{"formula": "ordered In₀.₅Ga₀.₅Se₀.₇₅Te₀.₂₅", "sg": "Pm", "case": "2D sheet, 1 ML", "xc": "vdW-DF2", "cleavage energy [J/m²]": 0.17}